Calculated properties

Ir19Al17Si25 (space group Imm2)
functional: r²SCAN
volume: 15.1 Å³/atom

Sc3RhS6 (space group C2/c)
functional: r2SCAN+rVV10
volume: 19.9 Å³/atom

Mg4InV3P16O48 (space group P-1)
functional: r2SCAN+U
bulk modulus: 64 GPa

Ca7Zn16SiSb16 (space group C2/m), (20-1) surface
functional: r²SCAN
surface energy: 0.45 J/m2